Calculated properties

[r²SCAN] YFe₄Ga (F4̄3m): wavelength at the reflectance minimum = 690 nm, dip reflectivity R_dip = 49 %
[r²SCAN] Mg2InGe (P21/m): ħω_p (intraband, unscreened) = 5.18 eV, minimum principal-axis bare plasma energy ħω_p,min = 4.64 eV, first (lowest) plasmon energy = 12.93 eV, absorptance averaged over the solar spectrum in the opaque limit = 35 %, T_vis of a 10 nm film = 10 %, width of the photon-energy range with hyperbolic dispersion = 0.00 eV
[r²SCAN] Ag5BiF8 (I-4m2): average volume of silver atoms by Bader partitioning = 17.8 Å³, average volume of bismuth atoms by Bader partitioning = 15.5 Å³, average volume of fluorine atoms by Bader partitioning = 12.8 Å³
[r2SCAN+rVV10] ZrP2S8 (P-4n2): m_e* = 2.40 m_e